Calculated properties

compound, space group, case, functional, remark, formation energy [eV]
tetragonal Cd₃SnSe₄, P4/mmm, "neutral tin vacancy, 32 atoms per supercell, pure elements as reference", HSE06, doubtful: it includes the strain energy of another functional's geometry, 0.58
trigonal Ti₃S₅Te, P3m1, "neutral titanium vacancy (site 3 of 3), 36 atoms per supercell, pure elements as reference", r²SCAN+D3(BJ), -, 4.42
monoclinic Pt₄NiCuAl₉, Cm, "neutral platinum vacancy (site 1 of 4), 45 atoms per supercell, pure elements as reference", AM05, doubtful: it includes the strain energy of another functional's geometry, 1.99
orthorhombic Ru₃GaAl₂, Cmmm, "neutral ruthenium vacancy (next to 6 Al and 2 Ga), 24 atoms per supercell, pure elements as reference", r²SCAN+SOC, -, 1.50
Mo₂SSeTe₂, -, "neutral tellurium vacancy (site 2 of 2) in a sheet, 36 atoms per supercell, pure elements as reference", LDA, doubtful: it includes the strain energy of another functional's geometry, 2.35
orthorhombic W₃MoS₂Te₆, Pmm2, "neutral tungsten vacancy (site 3 of 3), 24 atoms per supercell, pure elements as reference", rev-vdW-DF2, doubtful: it includes the strain energy of another functional's geometry, 1.69
orthorhombic HfPdSi, Pnma, "neutral hafnium vacancy, 24 atoms per supercell, pure elements as reference", PBEsol, -, 4.13
trigonal MnFeSi, P3m1, "neutral iron vacancy (next to 2 Mn and 6 Si), 36 atoms per supercell, pure elements as reference", PBEsol, not the ground state, 2.09
monoclinic KCr₅Se₈, C2/m, "neutral selenium vacancy (site 4 of 4), 28 atoms per supercell, pure elements as reference", PBEsol, doubtful: it relaxed to a cell whose proportions differ from the given one's by over 8%, 2.57
orthorhombic Nb₈AsP₇, Cmm2, "neutral arsenic-on-niobium antisite (site 2 of 5), 32 atoms per supercell, pure elements as reference", r2SCAN, -, 4.87
monoclinic Zr₂TiS₄Se₂, Cm, "neutral selenium-on-sulfur antisite (site 3 of 4), 36 atoms per supercell, pure elements as reference", SevenNet-l3i5 (machine-learned potential), doubtful: it includes the strain energy of another functional's geometry, 0.34
rhombohedral CrRuFeGe, R3m, "neutral ruthenium-on-chromium antisite, 32 atoms per supercell, pure elements as reference", MACE-MPA-0+D3(BJ) (machine-learned potential), -, 0.95